Simulation summary

CaAgSb (Pnma), +0.5% biaxial strain in the (001) plane by MVS -> onset of strong absorption (10 per μm) 1.958 eV, reflectance at 589 nm 42.02 %, refractive index at 589 nm 4.522, extinction coefficient at 589 nm 0.842, refractive index at 193 nm 1.383, extinction coefficient at 193 nm 1.667
ZrGeSi₂O₈ (Pm) by DFT (r2SCAN) -> hole mass (harmonic mean over directions) 1.679 m_e
pyrite IrO₂, at 5 GPa by MS-PBEl -> density of states within about 0.4 eV of the Fermi level 0.613 states/eV per atom
Sc₈Te₃Se₉ (C2), +4.5% biaxial strain in the (010) plane by SCAN+rVV10 -> calculated band gap 0.76 eV
CdSnS (P21/m) by mTASK -> density of states within about 0.2 eV of the Fermi level 0.209 states/eV per atom
Ru4CuAl3 (R-3m) by SevenNet-l3i5 (machine-learned potential) -> volume 13.5 Å³ per atom
Al₂B₃P₄As (R3m) by hybrid DFT (HSE06) -> calculated smallest direct gap 2.252 eV
Hf₃Ta₂WN₆ (P3m1), -3% uniaxial strain along [11-20] by PET-MAD-S 1.6 (machine-learned potential) -> volume 10.7 Å³ per atom